bare cubic TaN(100), distorted, surface Ta atom (bonded to 5 N, and to F and C of the adsorbate; 0.1 Å below the adsorbate-free surface's top heavy atom) beside reacted hexafluorobutadiene (split into C4F2 (on N and Ta) and 4 × F (on Ta)), coverage 0.65 per nm² | r²SCAN ΔSCF on r²SCAN+rVV10 geometries (remark: its lab check passed, but had no case like this; the thin slab distorts; the surface is metastable, as it has a lower form; the slab is probably too thin, so it may be 0.4 eV off; other products may be lower) | Ta 4f7/2 core-level shift with respect to the substrate line 1.04 eV | Ta 4f7/2 CLS in the initial-state approximation, relative to the substrate peak 0.95 eV | final-state component of the Ta 4f7/2 CLS (referenced to the substrate line) 0.09 eV